Simulation summary

Zr(NMe2)4 adsorbed on hydroxylated monoclinic HfO2(-111), with 2.3 terminal OH and 2.3 bridging OH per nm², intact molecule, surface coverage 0.76 nm^-2
functional: RPBE-D3//r2SCAN+rVV10
remark: not checked against measurements; at best metastable, as a reacted form is lower in r2SCAN+rVV10
adsorption energy (negative if bound): -2.45 eV